Simulation summary

TiO<sub>2</sub> (amorphous), reaction Ti-O + H2O → Ti-OH + H-O of one molecule with one Ti-O bond, at one 1.82 Å bond picked for a low product, with the attacked Ti bonded to 5 O, and the leaving O to 2 Ti at an angle of 146° to the bond, with the molecule beside it, before it reacts
functional: r2SCAN+rVV10
remark: a learned potential made the glass; other bonds change too
d(Ti–O) between the attacked and leaving atoms: 1.95 Å
distance between the attacked Ti and the O of the molecule: 2.15 Å
d(O_molecule–H_transferred): 0.99 Å
interatomic distance between the departing O and the migrating H: 2.40 Å